Computed values

According to harmonic transition-state theory on RPBE//rev-vdW-DF2, the cleavage of CH3CH(CH3)OH* into CH3CH(CH3)O* and H* on the (111) face of rhodium predosed with 2.5 Me-amd per square nanometre (1.57 nm² cell, Me-amd: N,N'-dimethylacetamidinate) (remark: any barrier to entering the layer is left out; may be too fast, as any rise to the separated fragments isn't counted) has a common logarithm of the reaction probability per surface collision from the gas phase at 300 °C, layer blocking not included of -17.7.
According to harmonic transition-state theory on r²SCAN+rVV10//rev-vdW-DF2, the reaction Ru(tmm)(CO)3* → Ru(CH2C(CH)CH2)(CO)3* + H* on Ru(10-15) precovered with 2.4 tmm per nm² (1.69 nm² cell, tmm: trimethylenemethane) (remark: the same calculation in rev-vdW-DF2 missed its lab check on clean surfaces' barriers; the barrier may be far too high, as the path may not begin at the reactant's lowest pose; may be too fast, as any rise to the separated fragments isn't counted) has a common logarithm of the reaction probability per surface collision from the gas phase at 300 °C, layer blocking not included of 0.0.
At the harmonic transition-state theory on r²SCAN+rVV10//rev-vdW-DF2 level, the reaction Mo(PhEt)2* → Mo(PhEt)* + PhEt* on Mo(321) precovered with 0.6 PhEt per nm² (1.67 nm² cell, PhEt: ethylbenzene) (remark: the same calculation in rev-vdW-DF2 missed its lab check on clean surfaces' barriers; any barrier to entering the layer is left out; may be too fast, as any rise to the separated fragments isn't counted) shows a common logarithm of the reaction probability per surface collision from the gas phase at 300 °C, layer blocking not included of 0.0.
According to harmonic transition-state theory on rev-vdW-DF2, the step Ir(acac)(CO)2* → Ir(acac)(CO)* + CO* on an Ir(211) slab carrying 7.7 preadsorbed NH per nm² (1.82 nm² cell, acac: acetylacetonate) (remark: this method missed its lab check on clean surfaces' barriers; the barrier may be far too high, as the path may not begin at the reactant's lowest pose; the surface itself rearranges; the layer rearranges into a higher form than its reference, and a lower one may exist; may be too fast, as any rise to the separated fragments isn't counted) has a common logarithm of the reaction probability per surface collision from the gas phase at 300 °C, layer blocking not included of 0.0.